Computed values

With r2SCAN+rVV10 shifted to the HSE06 gap, we obtain for monoclinic Rb2TcI4Cl2 [C2/m] a refractive index nearly perpendicular to (100) at a wavelength of 589 nm of 2.17, a refractive index n for 589 nm light polarised at 9° to the c axis of 2.67 and a real part of the refractive index for E ∥ b at 589 nm of 2.89.

Calculations on Cu2In2Hf3Se8 [C2/m] with r2SCAN shifted to the HSE06 gap yield a calculated absorption onset energy minus bandgap of 0.19 eV, a direct absorption onset at α = 10 μm⁻¹ of 2.39 eV, an absorption coefficient at 589 nm from direct transitions of 7.6 per μm and a maximum theoretical PV efficiency for a 0.5-micrometer-thick absorber (direct absorption only) of 27.7 %.

With r²SCAN, we obtain for monoclinic HfMnAs [P21/m] a net magnetization of 0.26 Bohr magnetons per atom.

Calculations on hexagonal Nb2Fe3Al [P63/mmc] with r²SCAN yield a calculated bandgap of 0.00 eV.

With r²SCAN, we obtain for tetragonal Sr2Ag2NiO2Se2 [I4/mmm] a K/G of 1.85, a speed of sound (longitudinal) of 4.47 km/s, a shear wave velocity of 2.51 km/s, an average elastic wave velocity v_m of 2.79 km/s, a Debye characteristic temperature of 316 K and a κ_L,min of 0.77 W m⁻¹ K⁻¹.

Calculations on C32H28Cl4CuN6O2 [P-1] with r2SCAN+rVV10 yield a principal EFG component V_zz at the Cu site of -7.38 ×10²¹ V/m², a copper electric field gradient (EFG) asymmetry parameter of 0.04, a Cu quadrupolar coupling constant C_Q (absolute value) of 39.2 MHz, a frequency of the uppermost Cu NQR line of 19.6 MHz, a principal EFG component V_zz at the O site of 17.3 ×10²¹ V/m² and an oxygen electric field gradient (EFG) asymmetry parameter of 0.79.

Calculations on orthorhombic La2PdAg3 [Pmm2] with r²SCAN yield a Re ε_r at 633 nm wavelength of -4.6 and an imaginary dielectric function ε_2(633 nm) of 9.7.

With r²SCAN, we obtain for tetragonal Ba2Au7Sn [P-4m2] a L* of 80, an a* value of -2, a CIE 1976 b* coordinate of 11 and a chroma (C*_ab) of 11.

Calculations on orthorhombic La2CoO5 [Pnma] with r2SCAN+U yield a largest on-site spin moment (sphere-integrated) of 2.35 μB and a ΔE (lowest non-altermagnetic order minus lowest altermagnetic order) of -17 meV per magnetic atom.

Calculations on MnSi2 [P4/mmm] with r²SCAN yield an unscreened Drude ħω_p of 2.18 eV, a minimum Drude plasma frequency over polarization directions of 1.52 eV, an interband transition threshold of 0.50 eV, a solar absorptance α_s (opaque) of 58 %, a luminous transmittance T_lum for a 10 nm thin film of 27 % and a hyperbolic bandwidth of 0.10 eV.

Calculations on triclinic AgNpO2(SeO3) [P-1] with r²SCAN yield a spacing between the uppermost valence band and the next one of like spin of 0.00 eV and a depth of the opposite-spin valence-band top below the VBM of 0.64 eV.

Calculations on triclinic Hf2ON2 [P1] with r²SCAN yield an electron effective mass along an axis tilted 21 degrees from [110] of 0.64 m_e, an electron effective mass along an axis tilted 15 degrees from [101] of 0.66 m_e and an electron effective mass along an axis tilted 5 degrees from [1−1−1] of 0.69 m_e.

Calculations on monoclinic Ba(SCN)2 [C2/c] with r²SCAN yield an effective mass of holes at 21° to the a-axis of 3.6 m_e, a m_h* (∥ b) of 7.5 m_e and a m_h* (21° from c*) of 21 m_e.

Calculations on orthorhombic Y2Ru2Al [Immm] with r²SCAN yield an electron occupation of the 4d subshell per yttrium atom of 1.9, a mean energy of the filled yttrium 4d states measured from the Fermi level of -2.14 eV, an electron occupation of the 4d subshell per ruthenium atom of 7.6, a mean energy of the filled ruthenium 4d states measured from the Fermi level of -1.93 eV, an electron occupation of the 3p subshell per aluminum atom of 2.0 and a mean energy of the filled aluminum 3p states measured from the Fermi level of -2.70 eV.

Calculations on hexagonal ErZnGa [P63/mmc] with r²SCAN (remark: metallic, and in good metals electrons carry most of the heat) yield a K/G of 1.31, a speed of sound (longitudinal) of 4.45 km/s, a shear wave velocity of 2.74 km/s, an average elastic wave velocity v_m of 3.02 km/s, a Debye characteristic temperature of 335 K and a κ_L,min of 0.76 W m⁻¹ K⁻¹.

Calculations on monoclinic Ni(H2PO4)2·2H2O [P21/c] with r2SCAN+U+rVV10 yield a distance between the nearest hydrogen and oxygen atoms of 0.99 Å, a distance between the nearest phosphorus and oxygen atoms of 1.51 Å and a distance between the nearest nickel and oxygen atoms of 2.06 Å.

Calculations on VF4 [C2/c] with r2SCAN+U+rVV10 yield a distance between the nearest vanadium and fluorine atoms of 1.71 Å.

Calculations on the Mössbauer signal from 121Sb nuclei in tetragonal VWSb [I4/mmm] with r2SCAN+rVV10 yield an isomeric shift of Sb referred to InSb of -1.87 mm/s, a Sb quadrupole coupling constant of 6.09 mm/s, a principal EFG component V_zz at the Sb site of -13.9 ×10²¹ V/m² and an antimony electric field gradient (EFG) asymmetry parameter of 0.00.

Calculations on monoclinic IrCuZn3 [C2/m] with r²SCAN yield a Re ε_r at 633 nm wavelength of -4.4 and an imaginary dielectric function ε_2(633 nm) of 19.

With r²SCAN, we obtain for hexagonal LaZnSn [P63/mmc] a plasma frequency ω_p of 3.38 eV, a root mean square (RMS) electron velocity on the Fermi surface of 4.22 ×10⁵ m/s, a resistivity–mean free path product (ρλ) of 19.2 ×10⁻¹⁶ Ω m², a smallest principal plasma frequency of 2.83 eV, a ħω_p (max) of 3.63 eV and an electrical resistivity times electron mean free path (ρ·λ) for transport along the best axis of 17.4 ×10⁻¹⁶ Ω m².

With HSE06, we obtain for orthorhombic CsNaSi2O5 [Pna21] a calculated bandgap of 6.34 eV.

Calculations on triclinic Tl2HgUBr6 [P1] with HSE06 yield a maximum absolute site-projected moment within U spheres of 1.94 μB.

Calculations on monoclinic Cs2Rb2P2O7 [C2/m] with r²SCAN yield a principal EFG component V_zz at the Cs site of -4.01 ×10²¹ V/m², a cesium electric field gradient (EFG) asymmetry parameter of 0.11, a Cs quadrupolar coupling constant C_Q (absolute value) of 0.332 MHz, a frequency of the uppermost Cs NQR line of 0.071 MHz, a principal EFG component V_zz at the P site of 8.06 ×10²¹ V/m² and a phosphorus electric field gradient (EFG) asymmetry parameter of 0.11.

Calculations on trigonal Ac3Cu2AlO9 [P-3m1] with r²SCAN yield an unsigned on-site spin magnetic moment (Cu, w/ SOC) of 0.80 μB.